First-principles data

## monoclinic hafnium oxide (P2$_1$/c), $\mathrm{Sn_{Hf}}$-$\mathrm{F_{i}}$
DFT-r2SCAN results
remark: Sn_Hf–F_i(+1) can rearrange into a lower defect; Sn_Hf–F_i(+1) is lower with its parts further apart; Sn_Hf–F_i can rearrange into a lower defect; F_i(+1) can rearrange into a lower defect; F_i can rearrange into a lower defect
pair binding energy (($\mathrm{Sn_{Hf}}$-$\mathrm{F_{i}}$)$^{+}$ from $\mathrm{Sn_{Hf}}^{0}$ + $\mathrm{F_{i}}^{+}$, positive means attraction): 0.05 eV

## zinc-blende SiGe (F-43m), interstitial H next to interstitial O, an ordered alloy
DFT-HSE06 results
pair binding energy (($\mathrm{H_{i}}$-$\mathrm{O_{i}}$)$^{+}$ from $\mathrm{H_{i}}^{+}$ + $\mathrm{O_{i}}^{0}$, positive means attraction): 0.59 eV
pair binding energy (($\mathrm{H_{i}}$-$\mathrm{O_{i}}$)$^{-}$ from $\mathrm{H_{i}}^{-}$ + $\mathrm{O_{i}}^{0}$, positive means attraction): 0.23 eV

## HfZrO4 (Pc), Ga on Hf's site next to Mg on Hf's site, an ordered alloy
DFT-r2SCAN results
remark: the host may rearrange around Ga_Hf–Mg_Hf(+2); the host may rearrange around Ga_Hf(+1); the host may rearrange around Mg_Hf(+1); a lower state of Mg_Hf(+1) may be missing
pair binding energy (($\mathrm{Ga_{Hf}}$-$\mathrm{Mg_{Hf}}$)$^{2+}$ from $\mathrm{Ga_{Hf}}^{+}$ + $\mathrm{Mg_{Hf}}^{+}$, positive means attraction): 0.80 eV

## α-alumina (R-3c), $\mathrm{La_{Al}}$-$\mathrm{Si_{Al}}$
DFT-HSE06 results
pair binding energy (($\mathrm{La_{Al}}$-$\mathrm{Si_{Al}}$)$^{3+}$ from $\mathrm{La_{Al}}^{2+}$ + $\mathrm{Si_{Al}}^{+}$, positive means attraction): -0.37 eV
pair binding energy (($\mathrm{La_{Al}}$-$\mathrm{Si_{Al}}$)$^{2+}$ from $\mathrm{La_{Al}}^{+}$ + $\mathrm{Si_{Al}}^{+}$, positive means attraction): -0.08 eV
pair binding energy (($\mathrm{La_{Al}}$-$\mathrm{Si_{Al}}$)$^{+}$ from $\mathrm{La_{Al}}^{0}$ + $\mathrm{Si_{Al}}^{+}$, positive means attraction): 0.23 eV
pair binding energy (($\mathrm{La_{Al}}$-$\mathrm{Si_{Al}}$)$^{-}$ from $\mathrm{La_{Al}}^{0}$ + $\mathrm{Si_{Al}}^{-}$, positive means attraction): 0.50 eV

## zinc-blende gallium arsenide, $\mathrm{Mg_{Ga}}$-$\mathrm{Si_{Ga}}$
DFT-HSE06 results
pair binding energy (($\mathrm{Mg_{Ga}}$-$\mathrm{Si_{Ga}}$)$^{0}$ from $\mathrm{Mg_{Ga}}^{-}$ + $\mathrm{Si_{Ga}}^{+}$, positive means attraction): 0.32 eV

## baddeleyite (zirconia), $\mathrm{F_{O}}$-$\mathrm{F_{i}}$
DFT-HSE06 results
remark: F_O–F_i can rearrange into a lower defect; the host may rearrange around F_i(0); F_i can rearrange into a lower defect
pair binding energy (neutral defects, positive means attraction): 4.43 eV

## hexagonal lanthanum oxide, $\mathrm{F_{O}}$-$\mathrm{Zr_{La}}$
PBE0 results
pair binding energy (($\mathrm{F_{O}}$-$\mathrm{Zr_{La}}$)$^{2+}$ from $\mathrm{F_{O}}^{+}$ + $\mathrm{Zr_{La}}^{+}$, positive means attraction): 0.05 eV
pair binding energy (($\mathrm{F_{O}}$-$\mathrm{Zr_{La}}$)$^{0}$ from $\mathrm{F_{O}}^{+}$ + $\mathrm{Zr_{La}}^{-}$, positive means attraction): 0.35 eV

## diamond cubic silicon, $\mathrm{Zn_{Si}}$-$\mathrm{Zn_{Si}}$
DFT-HSE06 results
pair binding energy (Fermi level at the valence band maximum, positive means attraction): 1.67 eV
pair binding energy (Fermi level in the middle of the gap, positive means attraction): 1.42 eV
pair binding energy (Fermi level at the conduction band minimum, positive means attraction): 0.37 eV
pair binding energy (neutral defects, positive means attraction): 1.65 eV

## IGZO (P2/m), $\mathrm{Mg_{Zn}}$-$\mathrm{Zn_{Ga}}$, an ordered alloy
PBE0 results
pair binding energy (($\mathrm{Mg_{Zn}}$-$\mathrm{Zn_{Ga}}$)$^{0}$ from $\mathrm{Mg_{Zn}}^{0}$ + $\mathrm{Zn_{Ga}}^{0}$, positive means attraction): 0.04 eV
pair binding energy (($\mathrm{Mg_{Zn}}$-$\mathrm{Zn_{Ga}}$)$^{-}$ from $\mathrm{Mg_{Zn}}^{0}$ + $\mathrm{Zn_{Ga}}^{-}$, positive means attraction): 0.04 eV

## alpha-quartz silica (P3$_2$21), $\mathrm{Hf_{Si}}$-$\mathrm{Mg_{Si}}$
DFT-HSE06 results
remark: the host may rearrange around Hf_Si–Mg_Si(0); the host may rearrange around Mg_Si(+1); a lower state of Mg_Si(+1) may be missing
pair binding energy (Fermi level at the valence band maximum, positive means attraction): 0.82 eV

## 4H-silicon carbide, $\mathrm{Ge_{Si}}$-$\mathrm{Si_{C}}$
DFT-HSE06 results
remark: Ge_Si–Si_C(+1) can rearrange into a lower defect
pair binding energy (Fermi level at the valence band maximum, positive means attraction): 0.10 eV

## zinc-blende ZnS, $\mathrm{Cl_{S}}$-$\mathrm{H_{i}}$
DFT-HSE06 results
pair binding energy (Fermi level in the middle of the gap, positive means attraction): -0.08 eV
pair binding energy (Fermi level at the conduction band minimum, positive means attraction): 0.96 eV
pair binding energy (neutral defects, positive means attraction): 2.65 eV